2H-MoTe₂ (P63/mmc) doped on the Mo site to Nb/(Nb + Mo) = 12.5% (1.6×10²¹ cm⁻³), bulk layered crystal, periodic array of neutral dopants, at the undoped r2SCAN+rVV10 lattice, no spin-orbit coupling | TASK on r²SCAN+rVV10 geometries (remark: not checked against measurements) | magnetic moment per dopant atom 0.13 Bohr magnetons | spin magnetic moment at the Nb site 0.01 Bohr magnetons | contribution of Nb's neighbours to the magnetic moment -0.01 Bohr magnetons
Si3Ge (P-4m2) with N on 4.17% of the Si sites (1.5×10²¹ cm⁻³), ordered alloy, periodic array of neutral dopants, site beside 4 Si, at the undoped r2SCAN lattice, site symmetry m, no spin-orbit coupling | HSE06 on r²SCAN geometries (remark: not checked against measurements; another form is close in energy, and other methods may prefer it) | magnetic moment per dopant atom 1 Bohr magnetons | spin magnetic moment at the N site 0.05 Bohr magnetons | contribution of N's neighbours to the magnetic moment 0.23 Bohr magnetons
heavily doped SiGe (F-43m) with 3.12% substitution of Ge by N ([N] = 7.3×10²⁰ cm⁻³), ordered alloy, periodic array of neutral dopants, at the undoped r2SCAN lattice, site symmetry 3m, no spin-orbit coupling | LAK on r²SCAN geometries (remark: not checked against measurements) | magnetic moment per dopant atom 1 Bohr magnetons | spin magnetic moment at the N site 0.06 Bohr magnetons | contribution of N's neighbours to the magnetic moment 0.27 Bohr magnetons
tetragonal SnO₂ (P42/mnm) with 4.17% of the Sn atoms replaced by Nb (1.1×10²¹ cm⁻³), periodic array of neutral dopants, at the undoped r2SCAN lattice, no spin-orbit coupling | TASK on r²SCAN geometries (remark: not checked against measurements; dopant states pin the Fermi level, so the carrier count is an estimate) | magnetic moment per dopant atom 0.91 Bohr magnetons | spin magnetic moment at the Nb site 0.73 Bohr magnetons | contribution of Nb's neighbours to the magnetic moment -0.13 Bohr magnetons
Fd-3m Si_(1−x)N_x with x = 0.781% (3.9×10²⁰ substitutional N atoms per cm³), periodic array of neutral dopants, at the undoped r2SCAN lattice, site symmetry 3m, no spin-orbit coupling | TASK on r²SCAN geometries (remark: not checked against measurements; another form is close in energy, and other methods may prefer it) | magnetic moment per dopant atom 1 Bohr magnetons | spin magnetic moment at the N site 0.05 Bohr magnetons | contribution of N's neighbours to the magnetic moment 0.28 Bohr magnetons
InGaZnO4 (R3m) with Nb on 25% of the In sites (3.1×10²¹ cm⁻³), crystal with Ga and Zn in separate layers, periodic array of neutral dopants, at the undoped r2SCAN lattice, site symmetry 3m, no spin-orbit coupling | TASK on r²SCAN geometries (remark: not checked against measurements; another form is close in energy, and other methods may prefer it; dopant states pin the Fermi level, so the carrier count is an estimate) | magnetic moment per dopant atom 1.78 Bohr magnetons | spin magnetic moment at the Nb site 1.39 Bohr magnetons | contribution of Nb's neighbours to the magnetic moment -0.14 Bohr magnetons
GaN:Cd (P63mc, [Cd] = 2.7×10²¹ cm⁻³, 6.25% of Ga sites), periodic array of neutral dopants, at the undoped r2SCAN lattice, no spin-orbit coupling | TASK on r²SCAN geometries (remark: not checked against measurements; its carriers are neither clearly free nor bound) | magnetic moment per dopant atom 1 Bohr magnetons | spin magnetic moment at the Cd site 0.08 Bohr magnetons | contribution of Cd's neighbours to the magnetic moment 0.72 Bohr magnetons
SnO2 (P42/mnm) with Mo on 3.12% of the Sn sites (8.6×10²⁰ cm⁻³), periodic array of neutral dopants, at the undoped r2SCAN lattice, no spin-orbit coupling | TASK on r²SCAN geometries (remark: not checked against measurements) | magnetic moment per dopant atom 2 Bohr magnetons | spin magnetic moment at the Mo site 1.80 Bohr magnetons | contribution of Mo's neighbours to the magnetic moment -0.12 Bohr magnetons
Si₃Ge (P-4m2) doped with nitrogen to 7.5×10²⁰ cm⁻³ (2.08% of the silicon sites), ordered alloy, periodic array of neutral dopants, site beside 4 Si, at the undoped r2SCAN lattice, site symmetry m, no spin-orbit coupling | HSE06 on r²SCAN geometries (remark: not checked against measurements) | magnetic moment per dopant atom 1 Bohr magnetons | spin magnetic moment at the N site 0.05 Bohr magnetons | contribution of N's neighbours to the magnetic moment 0.23 Bohr magnetons
4H-SiC (P63mc) with B on 1.56% of the C sites (7.6×10²⁰ cm⁻³), periodic array of neutral dopants, site beside 4 Si (quasi-cubic), at the undoped r2SCAN lattice, site symmetry 3m, no spin-orbit coupling | TASK on r²SCAN geometries (remark: not checked against measurements; another form is close in energy, and other methods may prefer it; its carriers are neither clearly free nor bound) | magnetic moment per dopant atom 0.47 Bohr magnetons | spin magnetic moment at the B site 0.07 Bohr magnetons | contribution of B's neighbours to the magnetic moment 0.04 Bohr magnetons
heavily Si-doped GaN (P6₃mc) at a doping level of 9.2×10²⁰ cm⁻³ (2.08% of N replaced), periodic array of neutral dopants, at the undoped r2SCAN lattice, no spin-orbit coupling | TASK on r²SCAN geometries (remark: not checked against measurements) | magnetic moment per dopant atom 1 Bohr magnetons | spin magnetic moment at the Si site 0.20 Bohr magnetons | contribution of Si's neighbours to the magnetic moment 0.15 Bohr magnetons
heavily doped InP (F-43m) with 1.56% substitution of In by Ge ([Ge] = 3.1×10²⁰ cm⁻³), periodic array of neutral dopants, at the undoped r2SCAN+rVV10 lattice, no spin-orbit coupling | LAK on r²SCAN geometries (remark: not checked against measurements; its carriers are neither clearly free nor bound) | magnetic moment per dopant atom 0.42 Bohr magnetons | spin magnetic moment at the Ge site 0.08 Bohr magnetons | contribution of Ge's neighbours to the magnetic moment 0.12 Bohr magnetons
N-doped Si (Fd-3m, 3.12 at.% substitutional N, 1.5×10²¹ cm⁻³), periodic array of neutral dopants, at the undoped r2SCAN lattice, site symmetry 3m, no spin-orbit coupling | HSE06 on r²SCAN geometries (remark: not checked against measurements; another form is close in energy, and other methods may prefer it) | magnetic moment per dopant atom 1 Bohr magnetons | spin magnetic moment at the N site 0.06 Bohr magnetons | contribution of N's neighbours to the magnetic moment 0.23 Bohr magnetons
GaN (P63mc) with Zn on 6.25% of the Ga sites (2.7×10²¹ cm⁻³), periodic array of neutral dopants, at the undoped r2SCAN lattice, no spin-orbit coupling | LAK on r²SCAN geometries (remark: not checked against measurements) | magnetic moment per dopant atom 0.43 Bohr magnetons | spin magnetic moment at the Zn site 0.04 Bohr magnetons | contribution of Zn's neighbours to the magnetic moment 0.26 Bohr magnetons
4H-SiC (P63mc) doped with indium to 1.0×10²¹ cm⁻³ (2.08% of the carbon sites), periodic array of neutral dopants, site beside 4 Si (hexagonal), at the undoped r2SCAN lattice, site symmetry 3m, no spin-orbit coupling | r²SCAN (remark: not checked against measurements; another form is close in energy, and other methods may prefer it) | magnetic moment per dopant atom 1 Bohr magnetons | spin magnetic moment at the In site 0.22 Bohr magnetons | contribution of In's neighbours to the magnetic moment 0.18 Bohr magnetons
crystalline InGaZnO₄ (R3m) at a substitutional Ce doping level of 3.1×10²¹/cm³ (In-site fraction 25%), crystal with Ga and Zn in separate layers, periodic array of neutral dopants, at the undoped r2SCAN lattice, no spin-orbit coupling | r²SCAN (remark: not checked against measurements; dopant states pin the Fermi level, so the carrier count is an estimate) | magnetic moment per dopant atom 0.79 Bohr magnetons | spin magnetic moment at the Ce site 0.73 Bohr magnetons | contribution of Ce's neighbours to the magnetic moment -0.04 Bohr magnetons
3C-SiC (F-43m) with In on 3.7% of the C sites (1.8×10²¹ cm⁻³), periodic array of neutral dopants, at the undoped r2SCAN lattice, no spin-orbit coupling | r²SCAN (remark: not checked against measurements) | magnetic moment per dopant atom 0.31 Bohr magnetons | spin magnetic moment at the In site 0.07 Bohr magnetons | contribution of In's neighbours to the magnetic moment 0.06 Bohr magnetons
β-phase Ga₂O₃ (C2/m) at a doping level of 3.2×10²¹ cm⁻³ (Ce substituting for 8.33% of the Ga atoms), periodic array of neutral dopants, site beside 6 O, at the undoped r2SCAN lattice, no spin-orbit coupling | HSE06 on r²SCAN geometries (remark: not checked against measurements) | magnetic moment per dopant atom 1 Bohr magnetons | spin magnetic moment at the Ce site 0.93 Bohr magnetons | contribution of Ce's neighbours to the magnetic moment -0.02 Bohr magnetons
InGaZnO4 (R3m) with Nb on 11.1% of the In sites (1.4×10²¹ cm⁻³), crystal with Ga and Zn in separate layers, periodic array of neutral dopants, at the undoped r2SCAN lattice, site symmetry m, no spin-orbit coupling | r²SCAN (remark: not checked against measurements; another form is close in energy, and other methods may prefer it) | magnetic moment per dopant atom 1 Bohr magnetons | spin magnetic moment at the Nb site 0.77 Bohr magnetons | contribution of Nb's neighbours to the magnetic moment -0.01 Bohr magnetons
heavily doped InP (F-43m) with 3.7% substitution of In by C ([C] = 7.3×10²⁰ cm⁻³), periodic array of neutral dopants, at the undoped r2SCAN+rVV10 lattice, site symmetry 3m, no spin-orbit coupling | LAK on r²SCAN geometries (remark: not checked against measurements; another form is close in energy, and other methods may prefer it) | magnetic moment per dopant atom 1 Bohr magnetons | spin magnetic moment at the C site 0.35 Bohr magnetons | contribution of C's neighbours to the magnetic moment 0.00 Bohr magnetons
crystalline InGaZnO₄ (R3m) at a substitutional Ta doping level of 3.1×10²¹/cm³ (In-site fraction 25%), crystal with Ga and Zn in separate layers, periodic array of neutral dopants, at the undoped r2SCAN lattice, no spin-orbit coupling | TASK on r²SCAN geometries (remark: not checked against measurements; dopant states pin the Fermi level, so the carrier count is an estimate) | magnetic moment per dopant atom 1.19 Bohr magnetons | spin magnetic moment at the Ta site 0.87 Bohr magnetons | contribution of Ta's neighbours to the magnetic moment -0.10 Bohr magnetons
tetragonal SnO₂ (P42/mnm) with 6.25% of the Sn atoms replaced by Nb (1.7×10²¹ cm⁻³), periodic array of neutral dopants, at the undoped r2SCAN lattice, no spin-orbit coupling | LAK on r²SCAN geometries (remark: not checked against measurements; dopant states pin the Fermi level, so the carrier count is an estimate) | magnetic moment per dopant atom 0.92 Bohr magnetons | spin magnetic moment at the Nb site 0.70 Bohr magnetons | contribution of Nb's neighbours to the magnetic moment -0.05 Bohr magnetons
F-43m 3C-SiC with 1.56% N occupancy of the Si site (7.6×10²⁰ cm⁻³), periodic array of neutral dopants, at the undoped r2SCAN lattice, site symmetry 3m, no spin-orbit coupling | LAK on r²SCAN geometries (remark: not checked against measurements) | magnetic moment per dopant atom 1 Bohr magnetons | spin magnetic moment at the N site 0.21 Bohr magnetons | contribution of N's neighbours to the magnetic moment 0.29 Bohr magnetons
F-43m 3C-SiC with 0.926% In occupancy of the Si site (4.5×10²⁰ cm⁻³), periodic array of neutral dopants, at the undoped r2SCAN lattice, no spin-orbit coupling | TASK on r²SCAN geometries (remark: not checked against measurements; its carriers are neither clearly free nor bound) | magnetic moment per dopant atom 0.15 Bohr magnetons | spin magnetic moment at the In site 0.01 Bohr magnetons | contribution of In's neighbours to the magnetic moment 0.03 Bohr magnetons